Crystal; Space group; Case; Functional; Remark; Result
Sr₂AgAuAsPO₈; Amm2, No. 38; -; r²SCAN+D3(BJ); -; "harmonic average of the effective mass of holes over crystal directions 1.670 m₀; maximum phonon frequency at Γ (simulation cell) 1001 cm⁻¹; ΔH_mix relative to Sr₂Ag₂AsPO₈ (Amm2) and Sr₂Au₂AsPO₈ (Amm2) 6.812 meV per atom"
TiTaAgAl₅; P4/mmm, No. 123; -; hybrid DFT (HSE06); -; computed energy gap 0.00 eV
RbYO₂; P6₃/mmc, No. 194; -; HSE06+BSE; -; refractive index n at 589 nm with electron-hole interaction 2.011
Li₆As₂O₆SeS; R3, No. 146; -; DFT (r2SCAN); -; "mass density 2.846 g cm⁻³; average nearest-neighbor distance 1.789 Å; cell parameter a 8.123 Å; c 12.21 Å; Li-site bond distance averaged over the first neighbor shell 2.121 Å"
HfZrTiS₆; P3m1, No. 156; -1.5% uniaxial strain along [11-20]; HISS; -; computed minimum direct band gap 1.643 eV
Pd₄GeSi; P4/mmm, No. 123; -; HISS; -; volume 15.7 A^3/atom
TaIrRhZn; I-4m2, No. 119; -; DFT (r2SCAN); -; "cell parameter a 4.102 Å; c 6.973 Å; mass density 15.32 g cm⁻³; average nearest-neighbor distance 2.692 Å"
Fe₅SiAs; P4/mmm, No. 123; -; MACE-MPA-0 (machine-learned potential); doubtful: it relaxed to a cell whose proportions differ from the given one's by over 8%; softest optical mode frequency at q = 0 (negative if unstable) 95.33 cm⁻¹